Calculated properties

Calculations on BiInTe in Pnma with HSE06 with spin–orbit coupling yield a undoped conductivity over relaxation time (300 K) of 0.0017 ×10¹⁸ per Ω m s, a undoped conductivity over relaxation time (600 K) of 0.16 ×10¹⁸ per Ω m s and a undoped conductivity over relaxation time (900 K) of 0.97 ×10¹⁸ per Ω m s. With r2SCAN with spin–orbit coupling, we obtain for ScNbS4 in #12 (remark: The undoped crystal's own electrons and holes change the coefficient by 10 μV/K or more up to 10²⁰ per cm³ at 300 K, up to 10²⁰ at 600 K and up to 10²⁰ at 900 K, and the second set's often at heavier doping and lower temperature too. Those values, of which some even have their sign reversed, hang on the gap, and on giving electrons and holes the same relaxation time. r2SCAN usually makes a gap too narrow. HSE06 gives these bands a gap of 0.32 eV) a undoped conductivity over relaxation time (300 K) of 2.4 ×10¹⁸ per Ω m s, a undoped conductivity over relaxation time (600 K) of 7.1 ×10¹⁸ per Ω m s and a undoped conductivity over relaxation time (900 K) of 13 ×10¹⁸ per Ω m s.